- Ti5Si4 (P4_12_12), (001) slab, terminated by half a layer of Ti over Ti and Si: r2SCAN mean surface energy 2.30 J/m², mean tensile surface stress averaged over directions 1.4 N/m